C + Pt system (two neutral atoms in free space), classical trajectories on the repulsive branch of the lowest potential curve found, at the stated c.m. energy; scalar-relativistic CCSD(T) (remark: not checked against measurements); momentum-transfer cross section (at 100 eV) 2.57 Å²; momentum-transfer cross section (at 300 eV) 1.62 Å²; momentum-transfer cross section (at 1000 eV) 0.825 Å²; momentum-transfer cross section (at 3000 eV) 0.386 Å²
an isolated pair of neutral C and Hg atoms, lowest electronic state found, classical scattering by the repulsive part of the potential, by centre-of-mass energy; scalar-relativistic CCSD(T) (remark: not checked against measurements); momentum-transfer cross section (at 100 eV) 2.85 Å²; momentum-transfer cross section (at 300 eV) 1.70 Å²; momentum-transfer cross section (at 1000 eV) 0.857 Å²; momentum-transfer cross section (at 3000 eV) 0.397 Å²
Nb + In system (two neutral atoms in free space), classical trajectories on the repulsive branch of the lowest potential curve found, at the stated c.m. energy; scalar-relativistic Hartree-Fock (remark: not checked against measurements); momentum-transfer cross section (at 100 eV) 5.37 Å²; momentum-transfer cross section (at 300 eV) 3.30 Å²; momentum-transfer cross section (at 1000 eV) 1.85 Å²; momentum-transfer cross section (at 3000 eV) 0.997 Å²
Al + Rh system (two neutral atoms in free space), classical trajectories on the repulsive branch of the lowest potential curve found, at the stated c.m. energy; scalar-relativistic CCSD(T) (remark: not checked against measurements); momentum-transfer cross section (at 100 eV) 3.56 Å²; momentum-transfer cross section (at 300 eV) 2.19 Å²; momentum-transfer cross section (at 1000 eV) 1.09 Å²; momentum-transfer cross section (at 3000 eV) 0.522 Å²
an isolated pair of neutral P and Rb atoms, lowest electronic state found, classical scattering by the repulsive part of the potential, by centre-of-mass energy; scalar-relativistic LDA (remark: not checked against measurements); momentum-transfer cross section (at 100 eV) 3.95 Å²; momentum-transfer cross section (at 300 eV) 2.29 Å²; momentum-transfer cross section (at 1000 eV) 1.09 Å²; momentum-transfer cross section (at 3000 eV) 0.510 Å²
N + Kr system (two neutral atoms in free space), classical trajectories on the repulsive branch of the lowest potential curve found, at the stated c.m. energy; scalar-relativistic ωB97M-V (remark: not checked against measurements); momentum-transfer cross section (at 100 eV) 2.60 Å²; momentum-transfer cross section (at 300 eV) 1.51 Å²; momentum-transfer cross section (at 1000 eV) 0.688 Å²; momentum-transfer cross section (at 3000 eV) 0.300 Å²
P + Sb system (two neutral atoms in free space), classical trajectories on the repulsive branch of the lowest potential curve found, at the stated c.m. energy; scalar-relativistic ωB97M-V (remark: not checked against measurements); momentum-transfer cross section (at 100 eV) 4.17 Å²; momentum-transfer cross section (at 300 eV) 2.48 Å²; momentum-transfer cross section (at 1000 eV) 1.29 Å²
K + Rb system (two neutral atoms in free space), classical trajectories on the repulsive branch of the lowest potential curve found, at the stated c.m. energy; scalar-relativistic r2SCAN (remark: not checked against measurements); momentum-transfer cross section (at 100 eV) 4.59 Å²; momentum-transfer cross section (at 300 eV) 2.57 Å²; momentum-transfer cross section (at 1000 eV) 1.22 Å²; momentum-transfer cross section (at 3000 eV) 0.584 Å²